First-principles data

## non-crystalline InGaZnO4, In atom (bonded to 6 O; 2.81 Å from the defect) at interstitial H (charge -1; as H on metal; nearest metals Ga at 1.6 Å, In at 2.5 Å, In at 2.8 Å, In at 3.1 Å and Ga at 3.2 Å)
r2SCAN results
remark: not checked against measurements; a learned potential made the glass; usually not the lowest form at this charge; without the cell's charged background, about 0.2 eV higher per unit of positive charge; with the core hole its sign may differ
In 1s binding energy shift in the initial-state approximation, relative to the In mean in the pristine film: -0.64 eV
defect-induced initial-state shift in the In 1s binding energy of the same atom: 0.01 eV